Computed values

| Formula | Space group | Case | Functional | Remark | Result | measured |
|---|---|---|---|---|---|---|
| scotlandite (PbSO3) | - | (010) facet, slab thickness = 8.0 Å | r2SCAN+rVV10 | - | CBM depth below vacuum 3.34 eV | - |
| Na2TaNbO6 | #225 | - | PBE | - | ΔEf -2.56 eV per atom | - |
| Ta7TiC8 | #47 | substitutional W impurity at the Ta site (site 3 of 4), doped with 14.3% tungsten | PBE | - | lattice parameter along the a axis 3.142 Å; b-axis length 4.455 Å; c 12.59 Å; average nearest-neighbor distance at the 6-coordinate dopant site 2.220 Å; ΔV/V (per-atom volumes) -0.880 % | - |
| TaWMo2 | Cmm2 | (010) surface, 6.8 Å film | r²SCAN | - | density of electronic states g(E) within roughly 0.2 eV on either side of the Fermi level 0.886 states/eV per atom | - |
| TiCoSi | #62 | (010) facet, slab thickness = 5.5 Å | PBEsol | - | E_surf 2.76 J m-2 | - |
| GeSb2Se4 | #160 | isolated sheet, 1L | HSE06 | doubtful | ionization potential (IP) 4.97 eV | - |
| PtCoOSe | #160 | (11-20) facet, slab thickness = 4.6 Å | PBEsol | - | work function 5.05 eV | - |
| WMoSi4 | C2/m | - | MACE-MPA-0 (machine-learned potential) | - | compression modulus 278 GPa | - |
| NaAg3Li4S4 | #215 | - | PBE+D3 | - | calculated maximum gap around the Fermi energy 0.978 eV; calculated energy of the lowest unoccupied state relative to the highest occupied state 0.978 eV | - |
| MoSi2C3 | #156 | substitutional P impurity at the C site (site 1 of 6), sublattice concentration 1/24 | PBE | doubtful: the average over energy may be far from the value at the Fermi level itself, and can even change the other way | density of electronic states g(E) within roughly 0.4 eV on either side of the Fermi level 0.357 states/eV per atom | - |
| InGaPAs | #24 | neutral Ga antisite on the P site, 32-site supercell, all Δμ = 0 relative to the elemental phases | PBE | - | defect formation enthalpy ΔHf 1.74 eV | - |
| La2CoNi | #160 | (11-20) facet, slab thickness = 6.0 Å | PBEsol | doubtful: the cell's symmetry or starting geometry may have kept it from a lower structure | work function 2.45 eV | - |
| HfPtSi | Pnma | (001) surface, 15.0 Å film | vdW-DF2 | - | work function 4.05 eV | - |
| PtNiSi2 | #99 | - | PBEsol | - | density of electronic states g(E) within roughly 0.4 eV on either side of the Fermi level 0.277 states/eV per atom | - |
| WSe2 | #194 | neutral missing W atom, (0001) biaxial strain ε = -4.5%, 24-atom cell, Se-rich limit | optB88-vdW | doubtful: it includes the strain energy of another functional's geometry | defect formation enthalpy ΔHf 2.68 eV | - |
| D022 TiAl3 | #139 | neutral missing Ti atom, 36-atom simulation cell, Al-rich chemical potentials | PBEsol | - | defect formation enthalpy ΔHf 0.91 eV | - |
| Mo2Te3S | #8 | isolated sheet, number of layers: 3 | rVV10 | doubtful | ionization potential (IP) 4.06 eV | - |
| Ni8GeSi7 | Pm | - | PBEsol | doubtful: it includes the strain energy of another functional's geometry | ΔEf -0.55 eV per atom | - |
| Cs8N2BrCl | #216 | - | MACE-MPA-0 (machine-learned potential) | - | ΔEf -0.28 eV per atom | - |
| Ti3TaNbRu5 | #6 | - | BLYP | - | calculated band gap 0.00 eV | - |
| Ta3CrTe4Se4 | - | sheet | PBE | not the ground state | density of electronic states g(E) within roughly 0.4 eV on either side of the Fermi level 0.451 states/eV per atom; spin polarization near EF 16.24 %; max. atomic spin moment ms 2.970 μB | - |
| Hf4ZrS10 | C2/m | - | LDA | doubtful | effective mass of electrons 0.54 m₀ | - |
| face-centered cubic Co | - | (111) facet, slab thickness = 6.1 Å | PBE | - | E_surf 2.12 J m-2 | Co (Fm-3m): mean surface energy 2.282 J/m² (high temperature, near melting point) |
| Hf2ZrMoC4 | C2/m | - | PET-OMat-S (machine-learned potential) | without LO-TO splitting | ω_max(Γ) 690 cm^-1 | - |
| In2PSb | #160 | (11-20) facet, slab thickness = 6.6 Å | PBEsol | - | ionization potential (IP) 4.87 eV | - |
| FeAlF5 | #71 | (100) facet, slab thickness = 7.2 Å | PBE | - | max. atomic spin moment ms 3.667 μB | - |
| La4AlFe3O12 | #229 | - | PET-OMat-S (machine-learned potential) | - | θD^el 540.7 K | - |
| Co2AgCu4 | #12 | (100) facet, slab thickness = 10.5 Å | PBE | - | calculated band gap 0.00 eV | - |
| Ta2NbC3 | #189 | (10-11) facet, slab thickness = 10.0 Å | PW91 | doubtful: it includes the strain energy of another functional's geometry | E_surf 2.06 J m-2 | - |
| rock-salt HfN | Fm-3m | (001) surface, 6.8 Å film | revPBE | - | density of electronic states g(E) within roughly 0.2 eV on either side of the Fermi level 0.338 states/eV per atom | - |
| LuTaS2Se2 | #6 | isolated sheet, 1L | PBE+D3(BJ) | - | ΔEf -1.16 eV per atom | - |
| TaWTi6C8 | P2/m | - | SevenNet-l3i5 (machine-learned potential) | - | GH 161.0 GPa; modulus of elasticity (Hill average) 400.0 GPa; maximum phonon frequency at Γ (simulation cell) 708.4 cm^-1; mixing enthalpy with respect to R-3m WTi3C4 and R-3m TaTi3C4 4.195 meV/atom; isotropic Poisson ratio (VRH) 0.242; isotropic aggregate VP 7.960 km/s | - |